wurtzite zinc selenide (P63mc); PBEsol; ΔE relative to the ZB phase: 4.45 meV atom⁻¹
BP (boron phosphide) (R-3m); HSE06 (remark: doubtful: it includes the strain energy of another functional's geometry); ΔE relative to the ZB phase: 110.0 meV atom⁻¹
NiAs-type beryllium telluride (P63/mmc); RPA@r2SCAN; ΔE relative to the ZB phase: 575.5 meV atom⁻¹
SiGe (P-3m1); WC (remark: doubtful: it includes the strain energy of another functional's geometry); ΔE relative to the ZB phase: 9.99 meV atom⁻¹